LiCuSc2Se4 (I-42m) (+3.6% shear strain between [100] and [001]) was studied in rev-vdW-DF2, where its calculated smallest direct gap equals 1.505 eV.